DFT results

Task: estimate the optB88-vdW//rev-vdW-DF2 result for the reaction CCHCCHO* + O* → CCHCCO* + OH* on Ru(10-11) (remark: the same calculation in rev-vdW-DF2 missed its lab check).
Answer: activation energy Ea (reference: reactants adsorbed separately) 1.94 eV

Q: What does optB88-vdW//rev-vdW-DF2 give for the elementary step CH3CCH* + O* → CH3CC* + OH* on Mo(321) (remark: the same calculation in rev-vdW-DF2 missed its lab check)?
A: The activation energy Ea (reference: reactants adsorbed separately) is 1.52 eV.